DFT results

Crystal, Space group, Method, Cell volume per atom [Å^3/atom]
ZnAlGaSe4, I-4, DFT-r2SCAN, 24.2